Within a collision-limit estimate on PBE0-D3(BJ), the gas-phase reaction RuBr4 → RuBr3 + Br (remark: not checked against measurements) is found to have a log10 k∞ (s⁻¹), upper bound, 200 °C of -3.6, a log10 k∞ (s⁻¹), upper bound, 300 °C of 0.3 and a log10 k∞ (s⁻¹), upper bound, 400 °C of 2.9. A Ga atom (neighbours O at 1.83, 1.86, 1.88 and 1.91 Å; nearest metal Ga at 2.99 Å; 3.99 Å from the defect) at an O vacancy (charge +2; the missing O was bonded to 1 In and 2 Ga; nearest metals Ga at 2.6 Å, In at 2.7 Å, Ga at 3.1 Å, Ga at 3.3 Å and Zn at 3.4 Å) in amorphous In-Ga-Zn-O (In:Ga:Zn = 1:4:1) was studied in LAK ΔSCF on r2SCAN geometries (remark: not checked against measurements; a learned potential made the glass; includes a lasting rearrangement of the glass; without the cell's charged background, about 0.2 eV higher per unit of positive charge), where its Ga 2p binding energy relative to the average for gallium in the defect-free film equals 0.39 eV. As on Al's site in zinc-blende AlP (space group F-43m) (charge +2, no free-carrier scattering) was studied in r2SCAN + T-matrix and Boltzmann transport (remark: this method missed its lab check on dopants that give free carriers; the defect's scattering is probably a little low), where its phonon thermal conductivity at room temperature and a defect density of 1 × 10¹⁷ cm⁻³ equals 106 W/(m K), its lattice component of the thermal conductivity at room temperature with 1 × 10¹⁸ defects per cm³ equals 105 W/(m K), its κ_lat(300 K) at a defect concentration of 1×10¹⁹ cm⁻³ equals 95.6 W/(m K), its lattice thermal conductivity at room temperature for a defect concentration of 1 × 10²⁰ cm⁻³ equals 58.6 W/(m K) and its κ_lat(300 K) at a defect concentration of 1×10²¹ cm⁻³ equals 21.7 W/(m K). interstitial N at the Σ7 (321)[-111] symmetric tilt grain boundary in CsCl-type NiAl (one solute atom per 0.92 nm²) was studied in DFT-r2SCAN (remark: not checked against measurements), where its segregation energy at the most stable site, relative to an interstitial site in bulk NiAl (negative = favourable) equals -1.15 eV. HfCl4 adsorbed on a full inhibitor layer of benzotriazole (bound by benzotriazole → C6H5N3*; 1.9 per nm²) on bare Ru(0001) (1.57 nm² cell, gas at 10 Pa) was studied in transition-state theory on r2SCAN+rVV10 (remark: not checked against measurements; with estimated vibrations), where its log10 of the equilibrium fractional coverage of the molecular (non-dissociated) precursor state at 250 °C, ignoring its reactions equals 0.0. Within RPBE//rev-vdW-DF2, the reaction MoH2Cp2* + O* → MoH2(Cp)* + cyclo[CH(O)CHCHCHCH]* on Mo(321) (remark: only an estimate, as no saddle converged) is found to have an activation barrier with respect to the separately adsorbed reactants of 2.63 eV. Within PBE0-D3(BJ) on r2SCAN+rVV10 geometries, the reaction Si-O + HF → Si-F + H-O of one molecule with one Si-O bond in H-free a-SiO_xC_y with 9 at.% C (cell composition Si42C10O64) (lowest found in a search over such bonds) (remark: the same calculation in r2SCAN+rVV10 missed its lab check on reaction energies; the glass is a bond-switching model) is found to have a ΔEr with respect to the isolated gas molecule and the empty glass host (exothermic if < 0) of -1.91 eV. Within HSE06 + one-dimensional multiphonon theory, the Cu_i–C_Si pair in c-silicon (net spin 1 μB at charge 0 and 0 μB at charge -1, in a metastable form at charge 0) (remark: one charge is never the lowest (negative U); the pair isn't bound at some charges; one vibration describes it poorly; such values missed their lab check badly, and real capture can be far faster) is found to have an electron trapping cross-section at room temperature, direct multiphonon mechanism, trap charge 0 before capture of 5.8e-14 cm², an electron trapping cross-section at 150 K, direct multiphonon mechanism, trap charge 0 before capture of 9.2e-14 cm², an electron trapping cross-section at 450 K, direct multiphonon mechanism, trap charge 0 before capture of 4.1e-14 cm², a direct multiphonon electron capture coefficient at room temperature for the defect in charge state 0 of 1.2e-06 cm³/s and an Eσ for electron capture near 300 K, initial charge state q = 0 of -0.02 eV. Within BEEF-vdW on rescaled rev-vdW-DF2 geometries, Sb in place of one Cu atom 1.2 Å below the Cu(110) surface (Sb relaxes off the site) (remark: the same calculation in rev-vdW-DF2 missed its lab check on pure metals) is found to have a ΔE_sub (Sb from SbH3(g) − 3/2 H2(g), Cu to Cu(s)) of -1.61 eV and a ΔE_seg (this site minus the equivalent site at 3.7 Å depth) of -0.89 eV. The reaction Si-H + NH3 → Si-NH2 + H2 of one molecule with one Si-H bond in hydrogenated amorphous silicon carbonitride (a-SiCN:H, 39 at.% H, Si36N22C28H54 cell) (at one 1.49 Å bond picked for a low transition state, with the attacked Si bonded to 1 H, 1 N and 2 C, and the leaving H to 1 Si) was studied in rev-vdW-DF2 on r2SCAN+rVV10 geometries (remark: barely checked against measurements; the glass is a bond-switching model; probably about 0.2 eV too low, to judge by coupled cluster on molecules; the highest of 2 saddles), where its transition-state energy relative to the gas-phase molecule and pristine glass equals 1.02 eV and its barrier height from the molecule's lowest-energy configuration adjacent to the bond equals 1.57 eV. Ge_N in wurtzite gallium nitride (space group P6_3mc) (charge +2, spin 3/2, about C3v symmetry, nucleus: Ga with 3 N at 1.90 Å and 1 Ge at 2.41 Å, 2.41 Å from the atom with the most spin) was studied in PBEsol on HSE06 geometries, where its CQ(⁶⁹Ga) equals 52.0 MHz and its Voronoi spin population of the atom equals 0.110 electrons. The etch step *CoCl + *Cl → CoCl2(g) (the Co is an adatom, and takes Cl from the terrace) on Co(0001) with 1.2 Cl per nm² on its terrace (0.84 nm² cell) was studied in r2SCAN+rVV10 (remark: the open-shell product is less sure), where its ZPE(separated products) − ZPE(reactants) equals -0.03 eV.